First-principles data

When Ir_4 on low-temperature (α) cristobalite SiO2(101), 4.9 Cl·nm⁻² (lowest-energy flat-lying configuration) is calculated with r²SCAN+rVV10 (remark: the flat form may be barely stable, or a saddle), the shortest intracluster Ir–Ir distance is 2.25 angstrom, the shortest adsorbate–Cl(surface) distance is 2.48 angstrom, the cluster net charge from Bader analysis is -0.08 e, the net Hirshfeld spin moment of the cluster is 2.1 μB and the binding energy of the cluster to the surface, relative to the free cluster in the same frozen geometry (positive if bound) is 1.54 eV.
When the reaction Si2H6* + F* → SiH3SiH2* + HF* on Mo(110) precovered with 10.7 F per nm² (1.12 nm² cell) is calculated with harmonic transition-state theory on RPBE//rev-vdW-DF2 (remark: an adsorbed state may be short-lived; the layer rearranges into a higher form than its reference, and a lower one may exist; the layer has a lower arrangement that the search missed), the log10 of the reverse reaction rate per site in s⁻¹ at unit coverages and 300 °C is -5.0.
We ran r²SCAN+rVV10 on SiMe4 adsorbed on amorphous InGaZnO4 with 6.9 OH per nm² (adsorbed without dissociation, 0.86/nm²) (remark: one small patch, and a learned potential made the glass; the surface is metastable, as it has a lower form) and found that its shortest non-bonded adsorbate C to surface H distance is 2.33 angstrom.
When the gas-phase reaction Si(NMe2)3(OCH2CF3) → Si(NMe2)3 + OCH2CF3 is calculated with ωB97M-V//PBE0-D3(BJ) (remark: not checked against measurements), the bond dissociation enthalpy at 298 K is 525.5 kJ mol⁻¹, the Gibbs free energy of reaction at 298 K and 1 bar is 460 kJ mol⁻¹, the Gibbs free energy of reaction at 500 K and 1 bar is 414 kJ mol⁻¹ and the Gibbs free energy of reaction at 700 K and 1 bar is 368 kJ mol⁻¹.
When the reaction Si-CH3 + H2 → Si-H + CH4 of one molecule with one Si-CH3 bond in non-crystalline SiCN hydrogenated to 39 at.% H (cell formula Si36N22C28H54) (one site picked for a low-lying product, d(Si–C) = 1.85 Å, attacked Si bound to 2 N + 2 C, leaving C to 3 H + 1 Si, ∠Si–C–X = 108°, 110°, 114°) is calculated with r²SCAN on r²SCAN+rVV10 geometries (remark: the same calculation in r2SCAN+rVV10 missed its lab check on reaction energies; the glass is a bond-switching model), the ΔE_rxn (vs. free molecule + empty glass, by-product removed to the gas phase, negative = favourable) is -0.83 eV.
We ran TASK on r²SCAN geometries on P-4m2 Si3Ge containing P_Ge substitutional defects at 7.5×10²⁰ cm⁻³ (6.25% of all Ge sites) (chemically ordered alloy, periodic neutral impurities, r2SCAN lattice of the undoped host, spin-orbit coupling neglected) (remark: not checked against measurements) and found that its free-electron-to-donor ratio n/ND is 1.
When substitutional Al on the Ta site in the TaC(001)/m-HfO2(001)/TaC(001) metal–insulator–metal stack (interface 1, electrode-side interfacial plane, coordination 5 C + 1 O, 7.5×10^13 cm^-2) is calculated with PBEsol (remark: one site in one model; includes another atom's leaving its site; another form of the defect shifts it differently; only its sign was checked against measurements), the change in the barrier to electrons at the gate electrode (positive when the effective work function goes up) is 0.20 eV.
We ran r²SCAN+rVV10 on rev-vdW-DF2 geometries on an ordered monolayer of the alcohol C10H5F17O (R-OH → RO* + H*, R = 1H,1H,2H,2H-perfluorodecyl, H* on a surface anion) on bare α-Al2O3(0001) slab (2.04 molecules/nm², 2 per cell) (remark: not checked against measurements; a surface atom has sunk, which raises the work function, and another form may be as low) and found that its per-molecule reaction energy ΔEr (from the uncoated surface and gaseous reactant, ΔEr < 0 favorable) is -3.16 eV.
We ran PBE0-D3(BJ)//ωB97X-D3(BJ) on the OH⁺ + MoF2 + 2e⁻ fragmentation channel of gas-phase MoF2(OH) under electron impact (remark: not checked against measurements) and found that its minimum energy thermochemically required for the reaction at 0 K is 17.30 eV.
We ran r2SCAN on an aluminum interstitial in monoclinic ZrO2 (in the lowest-lying minimum on its diffusion path) (remark: not checked against measurements) and found that its lowest eigenvalue of the elastic dipole tensor in charge state +3, with the Fermi level at the VBM (positive for lattice expansion) is -3.3 eV, its intermediate principal double-force moment of the defect (elastic dipole, positive = expansive), charge +3, Fermi level at the top of the valence band is 8.7 eV and its largest eigenvalue of the defect force-dipole tensor at charge +3, with the Fermi level at the valence band edge (positive when the defect expands the lattice) is 18.6 eV.
When gaseous Si(CH2tBu)F3 (name: trifluoro(neopentyl)silane) is calculated with ωB97M-V//ωB97X-D3(BJ), the cation relaxation energy, E(relaxed) − E(at neutral geometry), for a cation in loosely bound fragments is -1.20 eV.
We ran r²SCAN on r²SCAN+rVV10 geometries on a C atom (bonded to 3 H and N; one of 8 alike) of gaseous tetrakis(dimethylamido)tin (Sn(NMe2)4) (isolated-molecule calculation) and found that its Bader atomic charge q(C) in the electronic ground state is 0.36 e and its q_Bader(C) with the core hole (hole charge included) is -0.76 e.
When the complex formed by gallium-site iron and a gallium monovacancy in alpha-GaN (charge -3, spin 5/2, about C1 symmetry, nucleus: Ga with 4 N at 1.92 to 1.96 Å, 3.2 Å from the atom with the most spin, the lower in isotropic coupling's size of 2 such) is calculated with PBEsol on HSE06 geometries (remark: the isotropic part lacks core polarization), the gallium-69 contact hyperfine constant is 9.93 MHz and the b(⁶⁹Ga) (axial hf term, A∥ = a + 2b) is 1.09 MHz.
We ran LC-ωPBE-D3(BJ)/SMD//B3LYP-D4 on the F⁻-assisted reaction Si(OSiH3)(OH)2-OSiH3 + H2O (aq, Si-O cleavage, SiO2 cluster model) (3 additional explicit water molecules, 1 M etchant, associative mechanism) (remark: this method missed its lab check) and found that its Δ‡G at 25 °C (greatest increase from the reactants or any preceding local minimum) is 76.5 kJ mol⁻¹ and its log10 of the per-bond transition state theory rate in s⁻¹ at 25 °C in 1 M etchant is -0.6.
We ran HISS on O-vacancy defect in an a-In-Zn-O film composition of In:Zn = 1:2 (atomic) (sample #1 (156 atoms), Fermi level at the CBM, relative to ½O2) (remark: a learned potential made the glass; not checked against measurements) and found that its ΔEf of the most stable configuration among the sites, q = +2 is 2.82 eV and its ΔEf of the most stable configuration among the sites, q = 0 is 3.09 eV.
When the gas-phase ion-pair formation e⁻ + InMe(OEt) → In(OEt)⁺ + CH3⁻ + e⁻ is calculated with ωB97M-V//ωB97X-D3(BJ) (remark: not checked against measurements), the minimum energy thermochemically required for the reaction at 0 K is 8.79 eV.